Calculated properties

Calculations on a Si dangling bond (backed by two Si and one O) near the interface of HfO2 on Si(001) (0.6 Å into the Si from interface 2, the lower (001) face of Si against HfO2, total charge 0, reaction: Si-H + HF → Si-F + H2) with r²SCAN+rVV10 (remark: one path at one site in one model; not checked against measurements) yield an activation energy of the forward reaction of 1.13 eV, a back-reaction barrier, Eb,rev of 2.39 eV and a total-energy change from initial to final state of -1.26 eV.